At the PBE0-D3(BJ)//ωB97X-D3(BJ) level, gaseous MoCl(CO) (name: carbonylchloromolybdenum) (remark: not checked against measurements; an electronic state is unsure) shows an electron affinity at the fixed neutral geometry of 1.14 eV.
According to r2SCAN-D4//ωB97X-D3(BJ), the gas-phase dissociative ionization e⁻ + CuCp(N2) → CuCp⁺ + N2 + 2 e⁻ (remark: not checked against measurements) has a minimum energy thermochemically required for the reaction at 0 K of 8.95 eV.
According to r2SCAN, an O atom (bonded to 3 In and 1 Zn; 2.79 Å from the defect) at interstitial H (charge -1; as H on metal; nearest metals In at 1.9 Å, In at 1.9 Å, In at 2.4 Å, Zn at 2.7 Å and In at 3.0 Å) in amorphous In-Ga-Zn oxide (In:Ga:Zn = 10:1:1) (remark: such values missed their lab check; a learned potential made the glass; usually not the lowest form at this charge) has a ¹⁷O quadrupole coupling constant (C_Q) of 1.63 MHz and an asymmetry ηQ of the quadrupole coupling tensor of 0.57.
At the r2SCAN level, Cl substituting for Co at the Σ3 (112)[1-10] symmetric tilt boundary in fluorite CoSi2 (one solute atom per 1.04 nm²) (remark: not checked against measurements) shows a solute segregation energy to the energetically preferred site from a substitutional site in bulk CoSi2 (negative if bound) of -0.53 eV.
According to HSE06, a vacancy–vacancy defect pair (VN–VSi) in Si2N2O (disilicon dinitride oxide) (Cmc2_1, No. 36) (charge 0, spin 1/2, about C1 symmetry, nucleus: Si with 1 O at 1.63 Å and 3 N at 1.72 to 1.73 Å, 3.71 Å from the atom with the most spin) has a Voronoi spin population of the atom of 0.001 electrons.
At the PBEsol ΔSCF on r2SCAN+rVV10 geometries level, a surface Ru atom (bonded to 9 Ru, and to I and Hf of the adsorbate; 1.1 Å below the adsorbate-free surface's top heavy atom; one of 2 alike) beside intact adsorbed HfI4 on Ru(0001)-(2×2) with 0.25 ML of O in hcp sites (coverage 0.99 per nm²) (remark: its lab check passed, but had no case like this; partly dissociated, with a bond stretched by over 18%; a bond of the surface opens) shows a Ru 3d5/2 core-electron binding energy (CEBE) from EF on a scale anchored to one measured line of 279.74 eV and a Ru 3d5/2 BE shift from the substrate signal of -0.25 eV.
At the r2SCAN+rVV10 level, wurtzite AlN co-doped with Ca (16.7% of cation sites) and Zr (16.7% of cation sites) ((0001) film at -2% biaxial strain, one quasi-random Al32Ca8Zr8N48 cell, single domain) (remark: not checked against measurements) shows a stress-form piezoelectric constant (e33) of 1.36 C/m², a stress-form piezoelectric constant (e31) of -0.87 C/m², a stress-form piezoelectric constant (e15) of -0.52 C/m² and an e31,f piezoelectric coefficient of a substrate-clamped film of -1.52 C/m².
At the r2SCAN+rVV10 level, Re adatom on free-standing 1L 1H-MoS2 with one top-face S atom exchanged for O (remark: this method missed its lab check) shows an energy change on moving one Re atom from the bulk to its most stable site of 4.49 eV, a transition-state energy of through-layer migration, bulk rhenium as reference of 7.69 eV, a ΔE at the most stable site, relative to an adatom on the defect-free sheet of -1.78 eV and an energy of the penetration transition state referenced to the adatom on the pristine sheet of 1.43 eV.